First-principles data

We ran DFT (r2SCAN) on an O atom (bonded to 1 In, 1 Ga and 2 Zn; 3.40 Å from the defect) at an O vacancy holding one H (charge +1; as H on metal; the missing O was bonded to 1 Ga and 2 Zn; nearest metals Ga at 1.8 Å, Zn at 2.1 Å, Zn at 2.8 Å, In at 3.1 Å and Ga at 3.7 Å) in low-density amorphous InGaZnO₄ (4.75 g/cm³) (remark: such values missed their lab check; a learned potential made the glass) and found that its ¹⁷O C_Q is 2.93 MHz and its quadrupolar asymmetry parameter ηQ is 0.41.